Calculated properties

Nb2CN (Cmc21) was studied in DFT (r2SCAN), where its D(E) averaged from about 0.2 eV below to about 0.2 eV above E_F equals 0.499 states/eV per atom.

Within hybrid DFT (HSE06), RhRuMnHf (#216) is found to have a D(E) averaged from about 0.2 eV below to about 0.2 eV above E_F of 0.474 states/eV per atom, a spin polarization around the Fermi energy of 39.84 %, a Hill-averaged shear modulus G_H of 94.28 GPa, a VRH-averaged elastic modulus E of 242.3 GPa, a stiffness matrix element C11 of 300.8 GPa and a stiffness matrix element C12 of 131.8 GPa.

Within DFT (LDA), Sr2CuGe (R3m) is found to have a D(E) averaged from about 0.2 eV below to about 0.2 eV above E_F of 0.838 states/eV per atom and a mean carrier speed at the Fermi energy of 2.560 10⁵ m/s.

ordered Sn0.125Si0.375Ge0.5 (#156) was studied in r²SCAN+rVV10, where its D(E) averaged from about 0.2 eV below to about 0.2 eV above E_F equals 0.080 states/eV per atom.

Within HSEsol, AlCu2Ru (#47) is found to have a D(E) averaged from about 0.2 eV below to about 0.2 eV above E_F of 0.241 states/eV per atom and a mean carrier speed at the Fermi energy of 6.791 10⁵ m/s.

Within MS2, Ta2Si3C4Ge (I-4m2) (-1.5% biaxial strain in the (110) plane) is found to have a D(E) averaged from about 0.2 eV below to about 0.2 eV above E_F of 0.520 states/eV per atom.

Within BEEF-vdW, In4NP3 (#160) (remark: doubtful: the average over energy may be far from the value at the Fermi level itself, and can even change the other way) is found to have a D(E) averaged from about 0.2 eV below to about 0.2 eV above E_F of 0.059 states/eV per atom.

Sc3FeO (Pm-3m) (-1.5% biaxial strain in the (111) plane) was studied in SOGGA11, where its D(E) averaged from about 0.2 eV below to about 0.2 eV above E_F equals 1.175 states/eV per atom, its spin polarization around the Fermi energy equals 19.08 %, its maximum spin magnetic moment on a single atom equals 2.083 μ_B, its E_strained − E_unstrained equals 5.587 meV per atom and its average in-plane stress (σ_xx + σ_yy)/2 (tensile > 0) equals -3.036 GPa.

Zn4Si (#121) (fixed Au4Si cell) was studied in DFT (r2SCAN), where its D(E) averaged from about 0.2 eV below to about 0.2 eV above E_F equals 0.330 states/eV per atom, its directionally averaged bare plasma frequency equals 7.581 eV, its intraband plasma frequency ω_p (E ∥ ab) equals 7.098 eV, its unscreened plasma frequency along c equals 8.466 eV, its ρ_0λ averaged over transport directions equals 9.756 10⁻¹⁶ Ω m² and its in-plane ρ_0 × λ (⊥ c) equals 11.14 10⁻¹⁶ Ω m².

Within r²SCAN+SOC, SnZrTiHf (#99) is found to have a D(E) averaged from about 0.2 eV below to about 0.2 eV above E_F of 1.262 states/eV per atom and a mean carrier speed at the Fermi energy of 2.439 10⁵ m/s.

AgCu (#191) (fixed CuIn cell) was studied in hybrid DFT (HSE06), where its D(E) averaged from about 0.2 eV below to about 0.2 eV above E_F equals 0.274 states/eV per atom.

CsCl-type ZrCo was studied in WC (remark: not the ground state), where its D(E) averaged from about 0.2 eV below to about 0.2 eV above E_F equals 1.022 states/eV per atom, its mean carrier speed at the Fermi energy equals 3.592 10⁵ m/s, its spin polarization around the Fermi energy equals 8.94 % and its maximum spin magnetic moment on a single atom equals 0.968 μ_B.

NiPtIrTi (#47) was studied in DFT-PBEsol, where its D(E) averaged from about 0.2 eV below to about 0.2 eV above E_F equals 0.772 states/eV per atom, its mean carrier speed at the Fermi energy equals 2.836 10⁵ m/s, its Hill-averaged shear modulus G_H equals 140.1 GPa, its VRH-averaged elastic modulus E equals 357.8 GPa, its Poisson's ratio (Voigt–Reuss–Hill average) equals 0.278 and its polycrystalline longitudinal sound velocity equals 5.458 km/s.

MnCr2 (#63) (+1.6% (010) biaxial strain) was studied in WC, where its D(E) averaged from about 0.2 eV below to about 0.2 eV above E_F equals 1.257 states/eV per atom.

Within DFT-PBEsol, AgNiTi4 (#65) is found to have a D(E) averaged from about 0.2 eV below to about 0.2 eV above E_F of 0.698 states/eV per atom, a Hill-averaged shear modulus G_H of 54.07 GPa, a VRH-averaged elastic modulus E of 143.7 GPa, a Poisson's ratio (Voigt–Reuss–Hill average) of 0.329, a polycrystalline longitudinal sound velocity of 5.750 km/s and a transverse elastic wave velocity in the polycrystal of 2.902 km/s.

Within N12, Bi2AgLa (#129) (remark: doubtful: it relaxed to a cell whose proportions differ from the given one's by over 8%) is found to have a D(E) averaged from about 0.2 eV below to about 0.2 eV above E_F of 0.399 states/eV per atom, a Hill-averaged shear modulus G_H of 31.54 GPa, a VRH-averaged elastic modulus E of 80.45 GPa, a stiffness matrix element C11 of 99.44 GPa, a stiffness matrix element C12 of 46.34 GPa and a stiffness matrix element C13 of 44.33 GPa.